Tc2FeCo (space group F-43m) by r2SCAN → maximum magnetic moment on an individual atom 3.25 μ_B, μ0M 1.40 T, magnitude of the spin polarisation of the Fermi-level density of states 22 %, energy gain of the FM state over the most stable alternative spin configuration 19 meV per magnetic atom
TaV (space group Cmmm), spin-restricted by r2SCAN → computed bandgap 0.00 eV
BaRhBi2 (space group Cmcm) by r2SCAN+rVV10 → mass per unit volume 9.25 g cm⁻³, signed distance to the hull of all other phases (positive above) -22 meV per atom, E_coh 3.96 eV/atom, electronic density of states at the Fermi level N(EF) 0.46 per eV per atom
MoAs2O6 (space group Fmm2) by r2SCAN+rVV10 → total magnetic moment per atom 0.00 μB/atom
Ca3SeTe2 (space group P-3m1) by r2SCAN+rVV10 → computed bandgap 1.86 eV
Bi6O12W (space group R-3) by HSE06 → computed bandgap 3.34 eV
Ti2Ni (space group Fd-3m), (110) surface by r2SCAN → surface energy per unit area 2.18 J/m²
Sr2ThO4 (space group Pbam), (010) surface by the study of adsorption in HSE06 (starting from r2SCAN's structures) → hybrid-DFT (HSE06) adsorption energy for *Cl 0.25 eV